Computed values

At the rev-vdW-DF2 level, the elementary step H₂* → 2H* on the Ru(10-11) surface (remark: this method missed its lab check; it probably has a faster way to split) shows an E_TS − E_IS, with the adsorbed reactant as initial state of 0.03 eV and an E_TS − E(gas-phase reactant) of -0.50 eV.
At the optB88-vdW//rev-vdW-DF2 level, the reaction HCOO* → HCO* + O* on Ni(111) (remark: the same calculation in rev-vdW-DF2 missed its lab check) shows an E_TS − E_IS, with the adsorbed reactant as initial state of 1.09 eV.
At the rev-vdW-DF2 level, the reaction NH* → H* + N* on Si-terminated ZrSi2(021) (axes c < a < b) (remark: this method missed its lab check) shows an E_TS − E_IS, with the adsorbed reactant as initial state of 1.42 eV.
At the rev-vdW-DF2 level, the decomposition of chemisorbed or physisorbed CH₃N to surface-bound CH₂N and H on Hf/N-terminated HfN(100) (remark: this method missed its lab check; the program warned about an electronic state) shows an E_TS − E_IS, with the adsorbed reactant as initial state of 0.50 eV.
According to r2SCAN+rVV10//rev-vdW-DF2, the reaction SiClCH2CHCH2* → CH2CHCH2* + SiCl* on Si-terminated NiSi2(111) (remark: the same calculation in rev-vdW-DF2 missed its lab check) has an E_TS − E_IS, with the adsorbed reactant as initial state of 0.78 eV.
At the optB88-vdW//rev-vdW-DF2 level, conversion of the ring species cyclo[CH₂CH₂CH₂CH₂CH₂CH₂CH₂CH₂]* to cyclo[CH₂CH₂CH₂CH₂CH₂CH₂CH₂CH]* with release of H* onto Rh(211) (remark: the same calculation in rev-vdW-DF2 missed its lab check) shows an E_TS − E_IS, with the adsorbed reactant as initial state of 0.57 eV and an E_TS − E(gas-phase reactant) of -0.52 eV.
According to rev-vdW-DF2, C₂H₆(ads) → 2 CH₃(ads) on Mo(110) (remark: this method missed its lab check; only an estimate, as no saddle converged) has an E_TS − E_IS, with the adsorbed reactant as initial state of 1.18 eV and an E_TS − E(gas-phase reactant) of 0.93 eV.
At the RPBE//rev-vdW-DF2 level, the decomposition of chemisorbed or physisorbed AlH₂Cl to surface-bound AlHCl and H on Al/Ir-terminated IrAl(110) (remark: a bond is so stretched that an adsorbate may be little more than its pieces) shows an E_TS − E_IS, with the adsorbed reactant as initial state of 0.10 eV.